Relaxed structures from a DFT study of the etch step (*Ge)GeH2F + HF(g) + H2O(g) → *GeH + GeH2F2(g) + H2O(g) (HF breaking the last Ge-Ge back bond, with H2O as the proton's relay) on Ge(111), with one H on each top Ge atom

They can include metastable forms, forms that only their symmetry keeps from distorting, and reference structures, such as a clean host or a free molecule. Many lattices were held, and may come from another functional. Learned potentials proposed many of the starting structures, and made any amorphous part.

A slab (2 F, 55 Ge, 22 H and 1 O atoms), relaxed in r2SCAN+rVV10 with the first 27 atoms held:
80
Lattice="11.9997 0 0 -5.9999 10.3921 0 0 0 27.5" pbc="T T F"
H 0 0 6
H 4 0 6
H 8 0 6
H -2 3.464 6
H 2 3.464 6
H 6 3.464 6
H -4 6.928 6
H 0 6.928 6
H 4 6.928 6
Ge 0 0 7.541
Ge 4 0 7.541
Ge 8 0 7.541
Ge -2 3.464 7.541
Ge 2 3.464 7.541
Ge 6 3.464 7.541
Ge -4 6.928 7.541
Ge 0 6.928 7.541
Ge 4 6.928 7.541
Ge 0 2.309 8.358
Ge 4 2.309 8.358
Ge 8 2.309 8.358
Ge -2 5.773 8.358
Ge 2 5.773 8.358
Ge 6 5.773 8.358
Ge -4 9.237 8.358
Ge 0 9.237 8.358
Ge 4 9.237 8.358
Ge 0.001 2.313 10.793
Ge 4.002 2.31 10.79
Ge 8.001 2.314 10.789
Ge -1.998 5.77 10.795
Ge 2.003 5.769 10.795
Ge 5.999 5.782 10.804
Ge -4.011 9.23 10.799
Ge 0.001 9.237 10.789
Ge 4.009 9.233 10.801
Ge 2.003 1.151 11.599
Ge 6.004 1.155 11.598
Ge 10 1.156 11.601
Ge 0.005 4.619 11.622
Ge 4.004 4.615 11.616
Ge 8 4.62 11.613
Ge -2 8.083 11.598
Ge 2.002 8.081 11.601
Ge 5.999 8.081 11.672
Ge 2.003 1.16 14.038
Ge 6.017 1.174 14.035
Ge 9.998 1.163 14.038
Ge -1.999 8.077 14.035
Ge 2.006 8.08 14.041
Ge 0.004 4.615 14.07
Ge 4.007 4.625 14.06
Ge 8 4.617 14.055
Ge 6.006 8.084 14.146
Ge -0.002 0.03 14.844
Ge 4.02 0.003 14.793
Ge 2.011 3.459 14.846
Ge 9.999 3.463 14.845
Ge 0.001 6.935 14.83
Ge 2.005 10.391 14.823
Ge 6.004 3.469 14.862
Ge -3.974 6.914 14.867
Ge 3.988 6.927 14.888
H 4.06 0.014 16.354
H 8.007 0.002 16.374
H -0.019 0.148 16.389
H 2.013 3.403 16.395
H 6.013 3.439 16.406
H 9.997 3.45 16.394
H -3.878 6.871 16.41
H -0.022 6.966 16.38
Ge 3.57 6.627 17.256
H 2.238 5.868 17.385
F 6.092 8.124 17.497
H 1.885 0.087 17.744
F 4.751 5.459 17.823
H 6.847 8.653 17.763
H -3.101 9.339 17.764
O -3.952 9.611 18.132
H 3.604 7.829 18.191

A slab (2 F, 55 Ge, 22 H and 1 O atoms), relaxed in r2SCAN+rVV10 with the first 27 atoms held:
80
Lattice="11.9997 0 0 -5.9999 10.3921 0 0 0 27.5" pbc="T T F"
H 0 0 6
H 4 0 6
H 8 0 6
H -2 3.464 6
H 2 3.464 6
H 6 3.464 6
H -4 6.928 6
H 0 6.928 6
H 4 6.928 6
Ge 0 0 7.541
Ge 4 0 7.541
Ge 8 0 7.541
Ge -2 3.464 7.541
Ge 2 3.464 7.541
Ge 6 3.464 7.541
Ge -4 6.928 7.541
Ge 0 6.928 7.541
Ge 4 6.928 7.541
Ge 0 2.309 8.358
Ge 4 2.309 8.358
Ge 8 2.309 8.358
Ge -2 5.773 8.358
Ge 2 5.773 8.358
Ge 6 5.773 8.358
Ge -4 9.237 8.358
Ge 0 9.237 8.358
Ge 4 9.237 8.358
Ge 0.001 2.308 10.793
Ge 4.003 2.319 10.798
Ge 8 2.305 10.792
Ge -1.995 5.766 10.793
Ge 2.009 5.772 10.799
Ge 5.991 5.764 10.798
Ge -4.005 9.229 10.795
Ge 0.011 9.234 10.794
Ge 3.996 9.228 10.796
Ge 2.006 1.149 11.594
Ge 10.003 1.149 11.603
Ge 5.999 1.151 11.606
Ge 0.009 4.616 11.614
Ge 8.002 4.614 11.604
Ge -1.994 8.08 11.591
Ge 2.004 8.074 11.634
Ge 5.995 8.072 11.621
Ge 4 4.62 11.656
Ge 2.022 1.162 14.033
Ge 6.009 1.157 14.047
Ge 9.981 1.158 14.048
Ge 7.998 4.585 14.048
Ge -1.969 8.085 14.03
Ge 0.011 4.614 14.059
Ge 4.001 4.696 14.11
Ge 2.079 8.039 14.078
Ge 5.917 8.028 14.074
Ge -3.993 6.925 14.744
Ge -1.987 3.462 14.846
Ge 2.019 3.461 14.841
Ge 5.982 3.463 14.846
Ge 0.028 6.93 14.828
Ge -5.993 10.38 14.753
Ge -1.989 10.387 14.826
Ge 1.997 10.367 14.829
Ge 3.999 6.926 15.159
H 0 0.03 16.341
H -3.926 6.888 16.332
H 8.009 0.033 16.38
H -1.992 3.45 16.396
H 1.977 3.391 16.39
H 6.045 3.441 16.396
H -0.025 6.924 16.381
H -2 10.375 16.379
H 7.167 7.785 17.119
H 6.278 9.116 17.142
H 2.388 5.548 17.34
H 2.39 8.287 17.444
Ge 2.966 6.904 17.733
O 6.549 8.329 17.686
H 5.691 7.709 17.929
F 4.753 6.902 18.283
F 2.565 6.832 19.454

A slab (2 F, 55 Ge, 22 H and 1 O atoms), relaxed in r2SCAN+rVV10 with the first 27 atoms held:
80
Lattice="11.9997 0 0 -5.9999 10.3921 0 0 0 27.5" pbc="T T F"
H 0 0 6
H 4 0 6
H 8 0 6
H -2 3.464 6
H 2 3.464 6
H 6 3.464 6
H -4 6.928 6
H 0 6.928 6
H 4 6.928 6
Ge 0 0 7.541
Ge 4 0 7.541
Ge 8 0 7.541
Ge -2 3.464 7.541
Ge 2 3.464 7.541
Ge 6 3.464 7.541
Ge -4 6.928 7.541
Ge 0 6.928 7.541
Ge 4 6.928 7.541
Ge 0 2.309 8.358
Ge 4 2.309 8.358
Ge 8 2.309 8.358
Ge -2 5.773 8.358
Ge 2 5.773 8.358
Ge 6 5.773 8.358
Ge -4 9.237 8.358
Ge 0 9.237 8.358
Ge 4 9.237 8.358
Ge -0.001 2.31 10.792
Ge 4.003 2.306 10.789
Ge 7.999 2.311 10.794
Ge -1.999 5.773 10.794
Ge 2.003 5.775 10.798
Ge 6.001 5.779 10.798
Ge -4.005 9.232 10.792
Ge 0.005 9.234 10.797
Ge 4.003 9.232 10.801
Ge 2.002 1.151 11.594
Ge 6.002 1.152 11.61
Ge 9.999 1.153 11.605
Ge 0.003 4.618 11.611
Ge 4.005 4.613 11.605
Ge 8.001 4.62 11.612
Ge -1.999 8.083 11.605
Ge 2.004 8.081 11.633
Ge 6.003 8.083 11.641
Ge 2 1.149 14.029
Ge 10.007 1.156 14.046
Ge 4.006 4.608 14.043
Ge -2.008 8.085 14.046
Ge 6.001 1.155 14.052
Ge 0.002 4.612 14.055
Ge 8.003 4.622 14.056
Ge 2.008 8.083 14.084
Ge 6.015 8.09 14.095
Ge 0.007 0.016 14.85
Ge 3.999 0.002 14.83
Ge 8.008 0.011 14.842
Ge 2.007 3.45 14.825
Ge -1.999 3.461 14.842
Ge 6.006 3.462 14.845
Ge -0.01 6.927 14.827
Ge 4.019 6.911 14.826
Ge -3.989 6.922 14.866
H 3.988 0.004 16.38
H 8.016 0.036 16.393
H 0.029 0.088 16.392
H 2.012 3.415 16.376
H -1.986 3.46 16.392
H 6 3.461 16.395
H -3.957 6.912 16.411
H -0.056 6.926 16.383
H 4.043 6.854 16.366
H 2.021 5.54 17.482
H 2.124 8.197 17.626
O 5.712 8.241 17.831
Ge 2.175 6.825 18.269
H 5.19 7.667 18.409
H 6.135 8.865 18.429
F 3.692 6.711 19.13
F 1.017 6.794 19.552

A slab (2 F, 55 Ge, 22 H and 1 O atoms), relaxed in r2SCAN+rVV10 with the first 27 atoms held:
80
Lattice="11.9997 0 0 -5.9999 10.3921 0 0 0 27.5" pbc="T T F"
H 0 0 6
H 4 0 6
H 8 0 6
H -2 3.464 6
H 2 3.464 6
H 6 3.464 6
H -4 6.928 6
H 0 6.928 6
H 4 6.928 6
Ge 0 0 7.541
Ge 4 0 7.541
Ge 8 0 7.541
Ge -2 3.464 7.541
Ge 2 3.464 7.541
Ge 6 3.464 7.541
Ge -4 6.928 7.541
Ge 0 6.928 7.541
Ge 4 6.928 7.541
Ge 0 2.309 8.358
Ge 4 2.309 8.358
Ge 8 2.309 8.358
Ge -2 5.773 8.358
Ge 2 5.773 8.358
Ge 6 5.773 8.358
Ge -4 9.237 8.358
Ge 0 9.237 8.358
Ge 4 9.237 8.358
Ge -0.006 2.304 10.796
Ge 4.004 2.3 10.795
Ge 7.999 2.312 10.807
Ge -2.01 5.768 10.798
Ge 1.996 5.77 10.783
Ge 6.006 5.768 10.797
Ge -3.999 9.239 10.792
Ge -0.003 9.242 10.794
Ge 3.998 9.244 10.795
Ge 1.999 1.154 11.613
Ge 6.005 1.153 11.638
Ge 9.996 1.155 11.642
Ge -0.001 4.617 11.596
Ge 3.997 4.614 11.586
Ge -1.999 8.08 11.607
Ge 1.999 8.078 11.59
Ge 6 8.082 11.598
Ge 7.998 4.615 11.656
Ge -0.006 4.617 14.03
Ge 3.999 4.603 14.017
Ge -1.996 8.085 14.047
Ge 1.991 8.096 14.025
Ge 6.021 8.095 14.039
Ge 2.004 1.155 14.056
Ge 6.004 1.153 14.089
Ge 9.995 1.16 14.094
Ge 7.999 4.616 14.116
Ge 0.005 0.004 14.849
Ge 1.996 3.472 14.822
Ge 0.008 6.922 14.822
Ge 4.007 6.925 14.768
Ge -1.981 3.471 14.874
Ge 5.979 3.465 14.862
Ge -3.99 6.94 14.856
Ge -2 10.388 14.851
Ge 2.003 10.381 14.87
H -1.865 3.511 16.411
H 2.009 3.48 16.374
H 5.844 3.488 16.399
H 0.024 6.922 16.374
H -3.983 7.005 16.401
H 2.004 10.265 16.408
H -5.97 10.372 16.399
H -2.013 10.372 16.401
F 8.001 2.24 17.239
Ge 4.021 6.893 17.186
H 7.915 3.15 17.549
F 5.548 6.074 17.658
H 6.998 5.107 17.837
H 2.962 6.017 17.864
H 4.144 8.239 17.904
O 7.833 4.634 18.01
H 8.015 4.765 18.946

A slab (2 F, 55 Ge, 22 H and 1 O atoms), relaxed in r2SCAN+rVV10 with the first 27 atoms held:
80
Lattice="11.9997 0 0 -5.9999 10.3921 0 0 0 27.5" pbc="T T F"
H 0 0 6
H 4 0 6
H 8 0 6
H -2 3.464 6
H 2 3.464 6
H 6 3.464 6
H -4 6.928 6
H 0 6.928 6
H 4 6.928 6
Ge 0 0 7.541
Ge 4 0 7.541
Ge 8 0 7.541
Ge -2 3.464 7.541
Ge 2 3.464 7.541
Ge 6 3.464 7.541
Ge -4 6.928 7.541
Ge 0 6.928 7.541
Ge 4 6.928 7.541
Ge 0 2.309 8.358
Ge 4 2.309 8.358
Ge 8 2.309 8.358
Ge -2 5.773 8.358
Ge 2 5.773 8.358
Ge 6 5.773 8.358
Ge -4 9.237 8.358
Ge 0 9.237 8.358
Ge 4 9.237 8.358
Ge -0.005 2.304 10.797
Ge 4.007 2.299 10.795
Ge 8.001 2.309 10.808
Ge -2.008 5.77 10.797
Ge 1.999 5.772 10.782
Ge 6.008 5.77 10.797
Ge -3.998 9.239 10.792
Ge 0.001 9.242 10.794
Ge 4.001 9.246 10.799
Ge 2.001 1.154 11.613
Ge 6.006 1.151 11.641
Ge 9.999 1.156 11.648
Ge 0.002 4.618 11.591
Ge 3.999 4.615 11.582
Ge 8 4.614 11.648
Ge -1.997 8.082 11.603
Ge 2.003 8.078 11.594
Ge 6.003 8.082 11.605
Ge 0 4.615 14.023
Ge 4.004 4.598 14.01
Ge -1.995 8.086 14.043
Ge 1.993 8.093 14.031
Ge 2.005 1.152 14.056
Ge 6.008 1.151 14.092
Ge 9.996 1.155 14.104
Ge 7.999 4.61 14.106
Ge 6.017 8.09 14.05
Ge 2 3.469 14.819
Ge -3.985 6.933 14.848
Ge 0.006 6.918 14.818
Ge 4.002 6.915 14.775
Ge 0.008 0.001 14.858
Ge -1.976 3.472 14.867
Ge 5.981 3.462 14.862
Ge -1.998 10.387 14.852
Ge 2.004 10.377 14.88
H -1.858 3.533 16.407
H 2.007 3.481 16.37
H 5.837 3.491 16.396
H 0.007 6.908 16.372
H -3.952 6.99 16.399
H 2.002 10.255 16.417
H -5.965 10.372 16.408
H -2.013 10.367 16.402
F 8.005 2.259 17.15
Ge 4.074 6.826 17.191
H 7.931 3.135 17.555
F 5.656 6.074 17.562
H 8.548 5.136 17.889
H 3.084 5.875 17.871
H 4.154 8.154 17.947
H 7.019 5.032 17.979
O 7.842 4.55 18.179

A slab (2 F, 55 Ge, 22 H and 1 O atoms), relaxed in r2SCAN+rVV10 with the first 27 atoms held:
80
Lattice="11.9997 0 0 -5.9999 10.3921 0 0 0 27.5" pbc="T T F"
H 0 0 6
H 4 0 6
H 8 0 6
H -2 3.464 6
H 2 3.464 6
H 6 3.464 6
H -4 6.928 6
H 0 6.928 6
H 4 6.928 6
Ge 0 0 7.541
Ge 4 0 7.541
Ge 8 0 7.541
Ge -2 3.464 7.541
Ge 2 3.464 7.541
Ge 6 3.464 7.541
Ge -4 6.928 7.541
Ge 0 6.928 7.541
Ge 4 6.928 7.541
Ge 0 2.309 8.358
Ge 4 2.309 8.358
Ge 8 2.309 8.358
Ge -2 5.773 8.358
Ge 2 5.773 8.358
Ge 6 5.773 8.358
Ge -4 9.237 8.358
Ge 0 9.237 8.358
Ge 4 9.237 8.358
Ge 0.007 2.306 10.799
Ge 3.989 2.304 10.8
Ge 8 2.309 10.791
Ge -2.001 5.776 10.789
Ge 2 5.772 10.794
Ge 5.999 5.773 10.793
Ge -4 9.249 10.799
Ge -0.003 9.24 10.791
Ge 4 9.239 10.793
Ge 5.999 1.157 11.605
Ge 10.001 1.156 11.609
Ge -0.003 4.618 11.603
Ge 4.002 4.615 11.612
Ge 8.002 4.618 11.604
Ge -2.001 8.084 11.608
Ge 2 8.083 11.601
Ge 6.002 8.082 11.605
Ge 1.998 1.155 11.664
Ge 6.001 1.149 14.044
Ge 10.007 1.151 14.05
Ge 0 4.617 14.04
Ge 8.012 4.618 14.044
Ge -1.997 8.086 14.049
Ge 1.995 8.082 14.044
Ge 6.014 8.093 14.047
Ge 2 1.156 14.13
Ge 3.999 4.604 14.057
Ge 8.006 0 14.832
Ge -1.992 3.459 14.838
Ge 6.018 3.459 14.826
Ge -3.993 6.923 14.838
Ge -0.001 6.921 14.833
Ge 4.009 6.926 14.811
Ge 1.992 3.481 14.864
Ge -1.983 10.383 14.862
Ge 5.99 10.386 14.875
H -1.988 3.463 16.387
H 6.065 3.455 16.378
H 1.97 3.575 16.404
H -3.99 6.918 16.389
H 0.006 6.919 16.383
H -1.901 10.333 16.405
H 5.918 10.337 16.416
H 1.998 10.387 16.385
Ge 3.978 6.846 17.239
F 1.936 1.13 17.489
H 4.811 2.091 17.713
F 4.189 5.12 17.653
H 2.716 1.63 17.753
H 2.643 7.194 17.904
H 4.016 3.378 17.987
H 5.147 7.51 17.971
O 4.012 2.417 18.139

A slab (2 F, 55 Ge, 22 H and 1 O atoms), relaxed in r2SCAN+rVV10 with the first 27 atoms held:
80
Lattice="11.9997 0 0 -5.9999 10.3921 0 0 0 27.5" pbc="T T F"
H 0 0 6
H 4 0 6
H 8 0 6
H -2 3.464 6
H 2 3.464 6
H 6 3.464 6
H -4 6.928 6
H 0 6.928 6
H 4 6.928 6
Ge 0 0 7.541
Ge 4 0 7.541
Ge 8 0 7.541
Ge -2 3.464 7.541
Ge 2 3.464 7.541
Ge 6 3.464 7.541
Ge -4 6.928 7.541
Ge 0 6.928 7.541
Ge 4 6.928 7.541
Ge 0 2.309 8.358
Ge 4 2.309 8.358
Ge 8 2.309 8.358
Ge -2 5.773 8.358
Ge 2 5.773 8.358
Ge 6 5.773 8.358
Ge -4 9.237 8.358
Ge 0 9.237 8.358
Ge 4 9.237 8.358
Ge 0.005 2.306 10.795
Ge 3.997 2.31 10.795
Ge 8 2.31 10.784
Ge -2.003 5.779 10.796
Ge 1.999 5.773 10.794
Ge 6 5.778 10.796
Ge -3.993 9.236 10.8
Ge -0.005 9.235 10.796
Ge 4.004 9.234 10.794
Ge 2.003 1.15 11.628
Ge 6.004 1.155 11.597
Ge 9.999 1.154 11.595
Ge -0.002 4.618 11.604
Ge 4.001 4.619 11.611
Ge 8 4.615 11.602
Ge -1.997 8.081 11.643
Ge 2 8.082 11.607
Ge 6.007 8.086 11.625
Ge 6.006 1.156 14.031
Ge 10.003 1.154 14.029
Ge -0.009 4.621 14.045
Ge 8.002 4.622 14.037
Ge 2.003 1.14 14.078
Ge 4.012 4.612 14.057
Ge -2.003 8.082 14.095
Ge 1.998 8.082 14.051
Ge 6.016 8.086 14.074
Ge 8.007 0.004 14.825
Ge 1.997 3.467 14.816
Ge 6.017 3.457 14.839
Ge 9.996 3.458 14.826
Ge 4.006 6.928 14.83
Ge 4.027 0.007 14.853
Ge 11.984 0.006 14.857
Ge 0.007 6.922 14.855
Ge 8.004 6.91 14.871
H 8.013 0.008 16.377
H 4.118 0.053 16.395
H 11.897 0.052 16.399
H 6.022 3.449 16.388
H 1.972 3.487 16.375
H 9.997 3.452 16.376
H 8.004 6.83 16.41
H 0.035 6.902 16.405
Ge 4.059 6.794 17.256
F -4.01 9.242 17.342
H 1.924 1.948 17.418
F 3.77 5.089 17.627
H -4.008 10.156 17.631
H 5.419 7.094 17.89
H 2.929 7.527 17.986
O 2.004 1.285 18.12
H 2.805 1.529 18.596
